Relaxed structures from a DFT study of one H2 molecule in amorphous SnO2

They can include metastable forms, forms that only their symmetry keeps from distorting, and reference structures, such as a clean host or a free molecule. Many lattices were held, and may come from another functional. Learned potentials proposed many of the starting structures, and made any amorphous part.

A cell of the film with one added H2 (2 H, 70 O and 35 Sn atoms), relaxed in r2SCAN+rVV10:
107
Lattice="10.6012 -0.0528 0.2385 -0.0532 11.1189 -0.2633 0.2412 -0.2624 10.9249" pbc="T T T"
O 6.032 4.18 0.249
Sn 0.711 6.963 0.218
O 10.297 8.627 0.202
O 4.953 7.043 0.334
O 2.558 2.485 0.705
Sn 4.123 3.858 0.747
O 2.254 9.498 0.739
O 6.291 0.297 0.863
O 7.666 8.662 0.943
Sn 9.647 4.206 1.146
O 4.684 9.283 1.375
O 9.542 6.25 1.513
O 0.463 0.392 1.653
Sn 7.023 2.05 1.668
O 6.785 6.09 1.842
O 5.051 2.56 1.916
O 3.664 5.382 1.971
Sn 6.521 10.039 2.091
O 0.605 3.813 2.193
O 1.457 6.97 2.151
O 8.406 3.268 2.312
Sn 4.993 7.066 2.388
Sn 1.505 1.972 2.45
Sn 8.205 7.351 2.561
O 8.279 -0.044 2.742
Sn 3.177 9.889 2.667
O 3.082 0.769 3.053
Sn 1.926 5.142 3.07
O 6.528 8.361 3.204
O 2.814 3.267 3.349
O 9.616 8.599 3.268
Sn 9.99 10.641 3.273
O 1.294 9.745 3.426
O 3.491 8.031 3.455
O 6.521 1.612 3.609
O 5.076 10.473 3.624
Sn 4.461 2.165 3.822
O 0.291 1.338 3.994
O 0.2 5.863 4.012
Sn 0.65 7.899 4.019
O 5.098 6.289 4.208
O 7.979 6.343 4.281
O 5.546 3.62 4.898
O 2.672 5.46 4.938
O 8.122 4.027 5.285
Sn 6.435 5.374 5.339
O 9.978 10.453 5.349
Sn 7.133 2.317 5.396
Sn 3.715 7.22 5.474
O 4.745 1.308 5.643
Sn 9.324 5.731 5.637
Sn 5.561 10.393 5.614
O 1.84 2.596 5.742
O 1.865 8.023 5.666
H 9.633 2.351 5.774
O 7.419 0.363 5.865
Sn 0.885 0.884 5.938
O 10.03 7.613 6.016
O 4.379 8.941 6.233
O 2.249 10.764 6.183
H 9.486 2.37 6.522
O 7.081 9.084 6.512
Sn 1.987 4.369 6.556
O 5.177 6.349 6.704
O 10.574 4.933 6.948
O 7.696 6.086 6.873
Sn 8.676 10.338 6.881
O 6.562 2.823 7.305
O 3.885 4.044 7.298
Sn 0.733 7.815 7.417
Sn 4.674 2.189 7.495
O 2.441 6.221 7.469
O 5.092 0.041 7.754
O 10.283 0.611 7.805
Sn 6.587 7.573 7.824
Sn 2.935 10.648 8.038
O 9.556 8.976 8.163
O 2.998 1.611 8.29
O 1.185 3.57 8.321
O 8.976 3.037 8.489
O 7.841 0.36 8.621
O 1.799 9.054 8.644
Sn 4.003 5.636 8.677
O 4.786 7.545 8.81
Sn 10.171 4.663 8.977
O 6.05 5.104 8.987
O 10.642 6.607 9.169
Sn 7.071 3.259 9.307
O 7.866 7.027 9.408
O 6.804 9.24 9.351
O 5.463 1.941 9.525
Sn 9.475 1.219 9.561
Sn 6.089 -0.026 9.676
O 1.639 0.415 9.733
O 4.158 10.229 9.688
Sn 1.979 2.518 9.819
O 3.473 4.075 9.947
Sn 8.719 8.789 10.05
O 2.742 6.822 10.233
O 8.612 4.638 10.403
O 9.593 10.622 10.385
Sn 4.028 8.367 10.527
O 0.734 4.766 10.601
O 7.923 1.938 10.678
Sn 0.953 10.126 10.656
O 10.632 2.325 10.802
Sn 6.928 5.854 10.756

A cell of the film with one added H2 (2 H, 70 O and 35 Sn atoms), relaxed in r2SCAN+rVV10:
107
Lattice="10.6012 -0.0528 0.2385 -0.0532 11.1189 -0.2633 0.2412 -0.2624 10.9249" pbc="T T T"
O 6.026 4.202 0.236
Sn 0.708 6.966 0.207
O 10.29 8.635 0.204
O 4.948 7.049 0.339
O 2.577 2.446 0.689
Sn 4.137 3.828 0.743
O 2.249 9.503 0.732
O 6.294 0.279 0.868
O 7.664 8.65 0.941
Sn 9.643 4.207 1.132
O 4.679 9.283 1.376
O 9.552 6.246 1.521
O 0.457 0.394 1.639
Sn 7.075 1.994 1.702
O 6.783 6.083 1.837
O 5.092 2.555 1.919
O 3.679 5.358 1.971
O 0.637 3.813 2.141
O 1.474 6.971 2.126
Sn 6.517 10.014 2.089
O 8.444 3.246 2.329
Sn 1.519 1.96 2.435
Sn 4.989 7.04 2.394
Sn 8.205 7.33 2.563
O 8.272 -0.033 2.715
Sn 3.18 9.88 2.666
O 3.095 0.761 3.048
Sn 1.927 5.148 3.055
O 6.535 8.343 3.211
O 2.815 3.258 3.346
O 9.604 8.597 3.261
Sn 9.984 10.631 3.258
O 1.293 9.739 3.41
O 3.493 8.022 3.458
O 6.53 1.607 3.636
O 5.084 10.46 3.629
Sn 4.472 2.165 3.816
O 0.315 1.293 3.985
O 0.201 5.9 3.995
Sn 0.644 7.911 4.021
O 5.101 6.285 4.224
O 7.986 6.266 4.257
H 10.11 3.485 4.465
O 5.55 3.619 4.906
O 2.663 5.451 4.933
H 10.581 3.396 5.034
O 9.976 10.426 5.335
Sn 7.118 2.309 5.43
O 8.127 3.997 5.39
Sn 6.434 5.367 5.362
Sn 3.707 7.212 5.486
O 4.75 1.307 5.645
Sn 9.333 5.726 5.639
Sn 5.555 10.388 5.619
O 1.858 8.024 5.667
O 1.847 2.588 5.755
O 7.426 0.359 5.867
Sn 0.885 0.875 5.923
O 10.019 7.617 6.013
O 4.368 8.939 6.241
O 2.234 10.753 6.19
O 7.072 9.089 6.511
Sn 1.993 4.371 6.564
O 5.175 6.35 6.713
O 7.7 6.114 6.864
Sn 8.669 10.347 6.87
O 10.594 4.978 6.963
O 6.541 2.811 7.332
O 3.884 4.046 7.307
Sn 0.724 7.818 7.413
Sn 4.66 2.186 7.504
O 2.455 6.23 7.461
O 10.21 0.698 7.724
O 5.088 0.04 7.757
Sn 6.579 7.58 7.826
Sn 2.936 10.64 8.037
O 9.566 9.004 8.159
O 2.99 1.605 8.291
O 1.178 3.573 8.317
O 8.952 3.062 8.499
O 7.829 0.36 8.627
O 1.799 9.05 8.647
Sn 3.999 5.641 8.691
O 4.782 7.554 8.813
Sn 10.162 4.671 8.976
O 6.049 5.12 8.979
O 10.642 6.618 9.174
Sn 7.058 3.263 9.325
O 7.871 7.036 9.4
O 6.797 9.242 9.354
Sn 9.462 1.239 9.539
O 5.449 1.939 9.549
Sn 6.084 -0.023 9.687
O 1.603 0.417 9.699
O 4.15 10.235 9.693
Sn 1.973 2.522 9.817
O 3.468 4.07 9.956
Sn 8.716 8.801 10.046
O 2.744 6.818 10.225
O 8.612 4.657 10.419
O 9.586 10.636 10.37
Sn 4.023 8.369 10.528
O 0.728 4.771 10.585
Sn 0.949 10.13 10.641
O 7.924 1.942 10.696
O 10.627 2.328 10.792
Sn 6.924 5.87 10.751

A cell of the film with one added H2 (2 H, 70 O and 35 Sn atoms), relaxed in r2SCAN+rVV10:
107
Lattice="10.6012 -0.0528 0.2385 -0.0532 11.1189 -0.2633 0.2412 -0.2624 10.9249" pbc="T T T"
Sn 0.715 6.968 0.223
O 10.296 8.637 0.225
O 6.043 4.141 0.273
O 4.951 7.014 0.351
O 2.528 2.531 0.69
Sn 4.097 3.907 0.721
O 2.261 9.501 0.736
O 6.304 0.315 0.856
O 7.666 8.664 0.946
Sn 9.657 4.209 1.142
O 4.705 9.283 1.373
O 9.548 6.246 1.521
O 0.459 0.383 1.638
Sn 6.904 2.157 1.579
O 4.951 2.557 1.876
O 6.791 6.074 1.851
O 3.666 5.375 2.004
Sn 6.542 10.062 2.103
O 0.57 3.779 2.223
O 1.458 6.942 2.162
O 8.37 3.268 2.276
Sn 1.52 1.949 2.427
Sn 5.009 7.061 2.409
Sn 8.206 7.343 2.57
Sn 3.191 9.876 2.661
O 8.304 -0.101 2.815
O 3.1 0.753 3.017
Sn 1.915 5.114 3.085
O 6.537 8.36 3.204
O 9.639 8.553 3.279
Sn 10.027 10.587 3.271
O 2.793 3.247 3.369
O 1.311 9.709 3.417
O 6.483 1.609 3.533
O 3.5 8.022 3.459
O 5.074 10.454 3.631
Sn 4.455 2.156 3.806
H 8.824 2.413 3.804
O 0.385 1.26 3.992
O 0.207 5.835 4.038
Sn 0.67 7.867 4.023
O 5.12 6.304 4.243
O 7.982 6.288 4.268
H 9.087 1.975 4.392
O 5.596 3.618 4.837
O 2.682 5.457 4.941
Sn 7.163 2.307 5.341
O 9.985 10.441 5.348
O 8.141 4.035 5.431
Sn 6.441 5.367 5.38
Sn 3.716 7.214 5.487
O 4.715 1.307 5.624
Sn 5.551 10.389 5.613
O 1.757 2.636 5.737
Sn 9.32 5.74 5.656
O 1.868 8.019 5.674
O 7.402 0.362 5.845
Sn 0.897 0.884 5.94
O 10.033 7.621 6.011
O 2.25 10.757 6.188
O 4.385 8.928 6.259
O 7.074 9.097 6.501
Sn 1.975 4.388 6.563
O 5.164 6.332 6.74
O 7.689 6.15 6.88
Sn 8.669 10.347 6.861
O 10.588 5.004 6.983
O 6.547 2.809 7.268
O 3.882 4.04 7.271
Sn 0.722 7.814 7.421
Sn 4.667 2.183 7.474
O 2.447 6.235 7.474
O 5.084 0.042 7.746
O 10.232 0.678 7.745
Sn 6.588 7.612 7.837
Sn 2.944 10.642 8.039
O 9.549 8.984 8.155
O 2.985 1.614 8.264
O 1.179 3.589 8.323
O 8.968 3.068 8.476
O 7.831 0.364 8.604
Sn 4.022 5.64 8.646
O 1.786 9.063 8.648
O 4.802 7.542 8.832
Sn 10.165 4.676 8.989
O 6.057 5.08 9.009
O 10.643 6.622 9.199
Sn 7.064 3.254 9.258
O 6.811 9.247 9.343
O 7.862 7.027 9.421
Sn 9.464 1.235 9.533
O 5.454 1.943 9.508
Sn 6.09 -0.021 9.672
O 1.643 0.422 9.723
O 4.165 10.221 9.684
Sn 1.968 2.52 9.799
O 3.476 4.088 9.912
Sn 8.725 8.791 10.055
O 2.745 6.826 10.241
O 8.621 4.64 10.427
O 9.6 10.631 10.354
Sn 4.037 8.359 10.542
O 7.908 1.946 10.637
O 0.752 4.766 10.614
Sn 0.957 10.125 10.639
O 10.619 2.33 10.785
Sn 6.938 5.842 10.768

A cell of the film with one added H2 (2 H, 70 O and 35 Sn atoms), relaxed in r2SCAN+rVV10:
107
Lattice="10.6012 -0.0528 0.2385 -0.0532 11.1189 -0.2633 0.2412 -0.2624 10.9249" pbc="T T T"
O 6.009 4.215 0.214
Sn 0.693 6.984 0.244
O 4.934 7.033 0.312
O 10.282 8.668 0.269
H 3.632 0.426 0.566
O 2.526 2.553 0.735
O 2.266 9.514 0.707
O 6.337 0.22 0.841
Sn 4.14 3.843 0.774
O 7.636 8.585 0.94
H 4.105 0.71 1.06
Sn 9.667 4.187 1.179
O 4.666 9.231 1.401
O 0.495 0.401 1.638
O 9.536 6.23 1.561
Sn 7.132 1.912 1.714
O 5.13 2.524 1.902
O 6.715 6.08 1.854
O 3.642 5.397 1.952
Sn 6.522 9.969 2.088
O 0.621 3.809 2.24
O 1.439 6.98 2.175
O 8.433 3.23 2.328
Sn 4.93 7.085 2.371
Sn 1.517 1.984 2.495
Sn 8.166 7.263 2.604
O 8.277 -0.044 2.655
Sn 3.124 9.903 2.66
Sn 1.933 5.148 3.093
O 3.05 0.771 3.173
Sn 9.983 10.627 3.243
O 2.902 3.28 3.35
O 6.53 8.32 3.254
O 9.51 8.58 3.301
O 1.219 9.694 3.361
O 3.461 8.087 3.489
O 5.102 10.487 3.602
O 6.582 1.607 3.667
Sn 4.548 2.161 3.813
O 0.229 1.338 3.966
O 0.195 5.832 4.021
Sn 0.542 7.878 4.043
O 7.964 6.027 4.223
O 4.983 6.319 4.194
O 5.807 3.667 4.869
O 2.651 5.509 4.959
Sn 6.328 5.497 5.337
O 9.944 10.444 5.324
Sn 7.336 2.356 5.417
O 8.851 3.554 5.437
Sn 3.626 7.308 5.511
O 4.697 1.365 5.634
Sn 9.336 5.518 5.635
Sn 5.547 10.437 5.598
O 1.647 2.744 5.666
O 1.752 8.052 5.684
O 7.421 0.363 5.869
Sn 0.798 0.988 5.907
O 9.901 7.521 5.989
O 2.171 10.859 6.09
O 4.221 9.09 6.251
O 7.028 9.063 6.508
Sn 1.998 4.422 6.589
O 5.176 6.51 6.668
O 7.665 5.937 6.827
Sn 8.645 10.332 6.856
O 10.659 5.159 7.081
O 6.603 2.832 7.306
O 3.929 4.087 7.263
Sn 0.618 7.765 7.409
Sn 4.709 2.214 7.493
O 2.499 6.276 7.472
O 5.125 0.094 7.718
O 10.206 0.672 7.748
Sn 6.609 7.548 7.848
Sn 2.928 10.601 7.899
O 9.504 8.957 8.141
O 3 1.616 8.216
O 1.215 3.606 8.347
O 8.981 3.084 8.53
O 7.831 0.346 8.623
O 1.72 9.071 8.577
Sn 3.992 5.639 8.73
O 4.794 7.533 8.813
Sn 10.19 4.678 9.048
O 6.058 5.144 8.959
Sn 7.068 3.274 9.322
O 10.646 6.64 9.278
O 7.899 7.01 9.386
O 6.811 9.22 9.356
Sn 9.454 1.252 9.538
O 5.465 1.932 9.532
O 4.166 10.139 9.53
Sn 6.083 -0.043 9.643
O 1.711 0.41 9.71
Sn 2.011 2.487 9.8
O 3.504 4.048 9.945
Sn 8.721 8.793 10.066
O 2.727 6.822 10.244
O 9.61 10.633 10.339
O 8.616 4.659 10.459
Sn 4.023 8.359 10.507
Sn 0.962 10.142 10.617
O 7.92 1.935 10.697
O 0.745 4.773 10.651
O 10.651 2.321 10.781
Sn 6.927 5.871 10.762

A cell of the film with one added H2 (2 H, 70 O and 35 Sn atoms), relaxed in r2SCAN+rVV10:
107
Lattice="10.6012 -0.0528 0.2385 -0.0532 11.1189 -0.2633 0.2412 -0.2624 10.9249" pbc="T T T"
O 6.035 4.182 0.223
Sn 0.704 6.91 0.19
O 10.288 8.577 0.173
O 4.917 7.011 0.259
O 2.575 2.43 0.701
Sn 4.159 3.785 0.728
O 2.252 9.496 0.729
O 6.266 0.228 0.862
O 7.665 8.608 0.862
Sn 9.631 4.166 1.143
O 4.68 9.2 1.367
O 9.586 6.208 1.497
O 0.453 0.37 1.657
Sn 7.113 1.914 1.739
O 6.776 6.11 1.744
O 5.122 2.515 1.91
O 3.699 5.335 1.942
Sn 6.53 9.959 2.045
O 1.496 6.955 2.11
O 0.629 3.798 2.175
Sn 4.99 7.04 2.319
O 8.431 3.227 2.358
Sn 1.51 1.953 2.455
Sn 8.231 7.305 2.497
Sn 3.189 9.871 2.644
O 8.264 -0.048 2.676
Sn 1.958 5.126 3.034
O 3.092 0.748 3.059
O 6.585 8.318 3.188
O 9.627 8.577 3.238
O 2.846 3.243 3.329
Sn 9.975 10.628 3.263
O 3.497 8.011 3.44
O 1.31 9.746 3.414
O 5.104 10.435 3.606
O 6.547 1.59 3.668
Sn 4.498 2.152 3.804
O 0.256 1.339 3.989
O 0.261 5.87 3.992
Sn 0.701 7.898 3.992
O 8.061 6.063 4.066
O 5.126 6.294 4.154
O 5.606 3.621 4.883
O 2.695 5.421 4.915
Sn 6.449 5.388 5.278
O 10.015 10.409 5.322
Sn 7.166 2.345 5.441
Sn 3.734 7.172 5.43
O 4.746 1.301 5.635
O 8.175 4.028 5.574
Sn 9.351 5.756 5.577
Sn 5.605 10.428 5.588
O 1.856 2.555 5.712
O 1.93 8.033 5.664
O 7.49 0.422 5.863
Sn 0.909 0.847 5.904
O 10.097 7.603 5.98
O 4.653 8.776 6.23
O 2.288 10.745 6.199
O 7.139 9.211 6.443
Sn 1.96 4.332 6.525
O 7.6 6.482 6.544
O 5.09 6.216 6.692
O 10.575 4.924 6.912
Sn 8.723 10.382 6.871
O 3.839 3.971 7.276
O 6.544 2.752 7.354
Sn 0.778 7.755 7.412
Sn 4.658 2.146 7.508
O 2.391 6.159 7.476
O 5.071 0.003 7.74
O 10.265 0.654 7.739
Sn 6.403 7.739 7.659
H 8.323 4.743 7.815
H 8.22 5.436 8.115
O 9.611 8.983 8.122
Sn 2.891 10.656 8.086
O 1.155 3.506 8.288
O 2.999 1.589 8.351
O 7.848 0.331 8.65
O 8.985 2.928 8.57
Sn 4.017 5.572 8.617
O 1.821 9.012 8.648
O 4.711 7.519 8.76
O 6.034 5.017 8.931
Sn 10.158 4.609 8.959
O 10.587 6.574 9.148
O 7.78 7.006 9.247
O 6.766 9.208 9.279
Sn 7.074 3.176 9.359
Sn 9.494 1.169 9.582
O 5.45 1.888 9.569
Sn 6.084 -0.057 9.684
O 1.555 0.392 9.72
O 4.146 10.208 9.694
Sn 1.955 2.539 9.842
O 3.473 4.044 9.944
Sn 8.714 8.71 9.952
O 2.71 6.786 10.203
O 8.616 4.627 10.422
O 9.56 10.556 10.38
Sn 3.981 8.328 10.49
O 0.736 4.704 10.572
O 7.941 1.878 10.745
Sn 6.899 5.85 10.657
Sn 0.919 10.09 10.665
O 10.632 2.274 10.852

A cell of the film with one added H2 (2 H, 70 O and 35 Sn atoms), relaxed in r2SCAN+rVV10:
107
Lattice="10.684 0.0784 0.0912 0.0793 10.8844 -0.5332 0.0901 -0.5462 10.9422" pbc="T T T"
O 0.224 1.682 0.074
O 7.995 8.518 0.157
Sn 3.502 9.87 0.187
O 9.472 3.833 0.415
Sn 7.362 6.72 0.427
O 1.599 10.453 0.394
Sn 4.944 5.13 0.546
O 2.051 3.102 0.826
O 3.857 0.982 1.054
Sn 0.127 6.747 1.176
O 6.856 0.109 1.272
O 3.349 5.935 1.444
O 8.947 6.04 1.435
Sn 8.718 9.88 1.435
O 7.394 2.965 1.657
Sn 5.697 1.814 1.828
O 4.549 3.54 1.799
O 1.719 7.97 1.771
O 6.231 5.918 1.932
O 4.341 9.086 1.855
Sn 1.101 1.458 1.964
O 0.514 5.081 2.3
O 9.975 8.479 2.296
Sn 2.457 4.403 2.451
Sn 9.144 4.187 2.552
O 7.127 8.306 2.59
O 10.24 0.198 2.708
Sn 3.398 7.482 2.798
Sn 0.854 9.467 3.024
O 10.353 2.629 3.087
Sn 6.013 9.802 3.196
O 2.058 0.23 3.377
O 5.056 0.744 3.449
O 2.328 2.723 3.44
O 7.851 -0.066 3.631
Sn 6.7 6.63 3.77
O 8.561 5.637 3.901
O 2.702 5.823 3.947
O 8.064 2.927 4.089
O 4.922 7.868 4.138
O 2.427 8.669 4.122
Sn 9.254 1.242 4.344
O 5.864 4.975 4.492
Sn 3.28 1.387 4.565
O 10.529 10.311 4.67
O 0.203 7.417 5.223
O 6.309 10.037 5.169
O 0.11 4.721 5.28
O 7.577 7.522 5.345
O 4.857 2.379 5.452
Sn 6.739 3.546 5.51
Sn 1.701 5.991 5.744
Sn 9.241 6.258 5.729
H 4.667 5.553 5.763
Sn 3.612 8.788 5.77
O 3.825 -0.054 5.959
O 1.832 1.72 6.06
O 9.859 2.017 6.125
H 4.365 5.937 6.34
O 7.332 1.724 6.355
O 2.494 4.152 6.486
Sn 10.629 9.258 6.475
O 1.944 9.723 6.537
Sn 0.588 3.317 6.639
O 8.186 4.724 6.562
Sn 5.551 0.865 6.705
O 2.805 7.255 6.716
O 8.825 10.219 6.684
Sn 7.145 8.917 6.758
O 5.057 8.583 7.147
O 9.152 7.635 7.236
O 5.743 3.877 7.395
O 0.681 5.711 7.599
Sn 2.201 0.692 7.726
Sn 8.91 1.332 7.835
O 6.326 6.514 7.911
O 4.139 1.633 8.042
Sn 3.833 3.782 7.965
O 6.341 -0.108 8.215
O 0.174 0.369 8.266
Sn 7.289 4.861 8.384
O 0.375 8.643 8.368
O 10.358 3.087 8.474
O 7.867 2.928 8.671
O 3.538 5.651 8.698
O 7.534 8.784 8.752
Sn 4.829 7.346 8.873
O 2.149 2.556 8.953
Sn 1.669 6.422 9.152
Sn 9.263 7.877 9.317
O 2.628 -0.008 9.607
O 8.55 5.95 9.552
Sn 0.631 10.265 9.578
Sn 6.798 10.406 9.637
O 8.401 0.735 9.799
O 2.996 7.862 9.78
O 5.157 9.194 9.885
O 4.253 3.512 9.996
Sn 0.604 3.054 10.23
Sn 3.657 1.644 10.364
O 0.189 7.188 10.361
O 6.832 4.289 10.513
O 9.64 9.654 10.505
O 5.86 1.414 10.623
Sn 7.846 2.502 10.626
O 1.236 4.941 10.553
O 5.486 6.44 10.64

A cell of the film with one added H2 (2 H, 70 O and 35 Sn atoms), relaxed in r2SCAN+rVV10:
107
Lattice="10.684 0.0784 0.0912 0.0793 10.8844 -0.5332 0.0901 -0.5462 10.9422" pbc="T T T"
O 9.554 10.215 -0.415
O 5.38 6.987 -0.291
O 0.199 1.693 0.071
O 8 8.527 0.162
Sn 3.492 9.88 0.175
O 9.461 3.865 0.382
Sn 7.341 6.738 0.427
O 1.585 10.466 0.388
Sn 4.945 5.121 0.556
O 2.038 3.087 0.842
O 3.866 0.983 1.05
Sn 0.116 6.761 1.198
O 6.851 0.105 1.264
O 3.337 5.922 1.428
O 8.932 6.062 1.433
Sn 8.723 9.902 1.433
O 7.408 2.954 1.639
Sn 5.704 1.811 1.822
O 4.551 3.531 1.815
O 1.72 7.976 1.765
O 4.332 9.078 1.834
O 6.235 5.903 1.943
Sn 1.082 1.465 1.966
O 0.489 5.09 2.307
O 9.996 8.513 2.282
Sn 9.115 4.235 2.528
Sn 2.438 4.399 2.451
O 7.137 8.298 2.606
O 10.241 0.222 2.759
Sn 3.385 7.466 2.79
Sn 0.882 9.482 3.043
O 10.303 2.663 3.052
Sn 5.987 9.783 3.168
O 2.094 0.227 3.334
O 5.054 0.739 3.445
O 2.275 2.73 3.47
O 7.831 -0.011 3.606
Sn 6.649 6.606 3.801
O 8.554 5.682 3.904
O 2.678 5.812 3.921
O 8.006 3.012 4.076
O 4.931 7.897 4.096
O 2.448 8.668 4.124
H 8.778 8.604 4.221
Sn 9.187 1.341 4.296
Sn 3.276 1.379 4.547
H 8.897 9.269 4.523
O 5.738 5.026 4.566
O 10.711 10.353 4.743
O 6.306 10.023 5.149
O 0.234 7.394 5.247
O 0.113 4.715 5.328
O 4.828 2.37 5.452
Sn 6.661 3.595 5.514
O 7.436 7.381 5.465
Sn 3.685 8.737 5.748
Sn 1.729 5.983 5.764
Sn 9.232 6.244 5.752
O 3.806 -0.069 5.967
O 1.841 1.669 6.065
O 9.835 2.006 6.088
O 7.309 1.751 6.312
O 2.48 4.128 6.51
O 3.175 7.017 6.528
Sn 10.666 9.254 6.484
Sn 0.604 3.244 6.601
O 8.166 4.712 6.567
O 8.84 10.223 6.642
Sn 5.55 0.853 6.685
O 2.033 9.565 6.652
Sn 7.162 8.91 6.758
O 9.144 7.658 7.216
O 5.085 8.658 7.189
O 5.695 3.91 7.394
O 0.732 5.844 7.609
Sn 2.256 0.601 7.701
Sn 8.872 1.32 7.802
O 6.319 6.523 7.934
O 4.144 1.606 8.047
Sn 3.802 3.766 7.996
O 6.409 -0.063 8.194
O 0.214 0.35 8.22
O 10.364 3.089 8.439
Sn 7.27 4.864 8.385
O 0.333 8.661 8.387
O 7.85 2.924 8.651
O 3.53 5.631 8.75
O 7.556 8.805 8.751
Sn 4.81 7.345 8.855
O 2.156 2.539 8.967
Sn 1.679 6.398 9.224
Sn 9.264 7.879 9.321
O 8.541 5.959 9.548
O 2.627 -0.019 9.623
Sn 0.619 10.284 9.57
Sn 6.794 10.411 9.626
O 8.427 0.737 9.784
O 2.985 7.881 9.758
O 5.158 9.193 9.885
O 4.259 3.493 10.013
Sn 0.591 3.045 10.208
Sn 3.646 1.634 10.366
O 0.182 7.185 10.379
O 6.831 4.292 10.512
O 5.871 1.413 10.616
Sn 7.848 2.501 10.606
O 1.224 4.921 10.579

A cell of the film with one added H2 (2 H, 70 O and 35 Sn atoms), relaxed in r2SCAN+rVV10:
107
Lattice="10.684 0.0784 0.0912 0.0793 10.8844 -0.5332 0.0901 -0.5462 10.9422" pbc="T T T"
O 9.569 10.188 -0.408
O 0.252 1.651 0.067
O 7.987 8.528 0.151
Sn 3.516 9.864 0.164
O 9.447 3.791 0.419
Sn 7.327 6.739 0.42
O 1.615 10.435 0.396
Sn 4.92 5.145 0.544
O 2.027 3.087 0.839
O 3.833 0.991 1.047
H 9.137 1.322 1.036
Sn 0.094 6.735 1.219
O 6.758 0.079 1.3
O 3.304 5.942 1.401
O 8.908 6.022 1.419
H 8.606 1.48 1.535
Sn 8.729 9.846 1.465
O 7.255 3.109 1.647
Sn 5.648 1.833 1.824
O 4.499 3.571 1.825
O 1.703 7.954 1.788
O 4.338 9.077 1.83
O 6.172 5.984 1.939
Sn 1.123 1.433 1.985
O 0.48 5.062 2.316
O 9.964 8.451 2.347
Sn 2.448 4.393 2.442
Sn 9.12 4.188 2.551
O 7.16 8.341 2.58
O 10.295 0.148 2.763
Sn 3.405 7.463 2.783
O 10.335 2.611 3.078
Sn 0.872 9.442 3.058
Sn 6.003 9.816 3.154
O 2.095 0.21 3.384
O 5.034 0.757 3.452
O 2.294 2.719 3.46
O 7.861 -0.031 3.613
Sn 6.701 6.654 3.785
O 8.563 5.652 3.901
O 2.7 5.806 3.916
O 8.044 2.952 4.071
O 4.954 7.912 4.094
O 2.462 8.66 4.119
Sn 9.25 1.262 4.334
Sn 3.276 1.389 4.569
O 5.805 5.085 4.597
O 10.578 10.285 4.715
O 6.294 10.062 5.142
O 0.255 7.401 5.248
O 0.132 4.718 5.318
O 7.622 7.572 5.324
O 4.84 2.389 5.454
Sn 6.701 3.599 5.496
Sn 9.264 6.265 5.726
Sn 3.684 8.754 5.736
Sn 1.753 5.978 5.761
O 3.797 -0.047 6.001
O 1.82 1.674 6.068
O 9.847 2.002 6.116
O 7.316 1.772 6.34
O 2.497 4.118 6.497
O 3.181 7.035 6.534
Sn 10.639 9.25 6.5
Sn 0.601 3.267 6.622
O 8.186 4.741 6.553
O 2.001 9.578 6.605
Sn 5.555 0.877 6.696
O 8.828 10.235 6.663
Sn 7.163 8.941 6.751
O 9.165 7.642 7.233
O 5.091 8.67 7.164
O 5.708 3.934 7.381
O 0.75 5.798 7.608
Sn 2.24 0.602 7.697
Sn 8.875 1.336 7.83
O 6.338 6.56 7.877
O 4.14 1.628 8.049
Sn 3.818 3.765 7.985
O 6.394 -0.053 8.209
O 0.203 0.321 8.238
Sn 7.274 4.891 8.363
O 0.363 8.623 8.393
O 10.355 3.07 8.456
O 7.849 2.953 8.664
O 3.527 5.625 8.738
O 7.571 8.823 8.745
Sn 4.801 7.341 8.812
O 2.139 2.52 8.97
Sn 1.67 6.383 9.235
Sn 9.266 7.875 9.325
O 8.537 5.959 9.546
O 2.644 -0.044 9.601
Sn 0.657 10.235 9.577
Sn 6.786 10.409 9.645
O 2.981 7.872 9.742
O 8.397 0.762 9.807
O 5.15 9.191 9.849
O 4.246 3.495 10.01
Sn 0.58 3.02 10.227
Sn 3.621 1.636 10.351
O 0.176 7.168 10.4
O 6.8 4.324 10.493
O 5.848 1.417 10.622
Sn 7.793 2.531 10.618
O 1.198 4.9 10.579
O 5.462 6.455 10.609
